Simulation summary

crystal  system  theory  remark  decadic logarithm of the kinetic prefactor in s⁻¹ with the zero-point vibrational term at 25 °C  log₁₀ k (k in s⁻¹, from the reactant complex, 400 °C)  log10 of the number of reactions per bond per second at 400 °C when equilibrated with the gas at 1 bar  decadic logarithm of the kinetic prefactor in s⁻¹ with the zero-point vibrational term at 400 °C  log₁₀ k (k in s⁻¹, from the reactant complex, 900 °C)  log10 of the number of reactions per bond per second at 900 °C when equilibrated with the gas at 1 bar
amorphous-phase As<sub>2</sub>Se<sub>3</sub>  reaction As-Se + H2 → As-H + H-Se of one molecule with one As-Se bond, at one 2.44 Å bond picked for a low transition state, with the attacked As bonded to 3 Se, and the leaving Se to 2 As at an angle of 84° to the bond  transition-state theory on r²SCAN+rVV10  not checked against measurements; a learned potential made the glass; other bonds change too; no tunnelling or back reaction  12.4  5.6  -1.8  12.1  8.2  2.0